r2SCAN gives Sn migration by the vacancy mechanism in Ti3SiC2 (P63/mmc) (on Si's site, paired with a vacancy of Si) a QTAIM (Bader) net atomic charge of Sn at the saddle point of -0.98 e, a m_Sn at the TS of 0.03 Bohr magnetons, a relaxation volume at the saddle point of 9.9 Å³, a d_min(Sn-Ti) at the TS of 2.58 Å, a d_min(Sn-Si) at the TS of 2.61 Å and a d_min(Sn-C) at the TS of 3.26 Å.
r2SCAN predicts that the Na_Sn–H_i complex in alpha-SnO (#129) (q = 0) has a Q_Sn (Bader, single atom at r = 3.3 Å from the defect centre) of 1.33 e, a Q_Sn (Bader, single atom at r = 3.4 Å from the defect centre) of 1.31 e, a Q_O (Bader, single atom at r = 3.7 Å from the defect centre) of -1.32 e, a Q_Sn (Bader, single atom at r = 3.7 Å from the defect centre) of 1.27 e, a Q_O (Bader, single atom at r = 3.8 Å from the defect centre) of -1.31 e and a Q_Sn (Bader, single atom at r = 3.9 Å from the defect centre) of 1.32 e.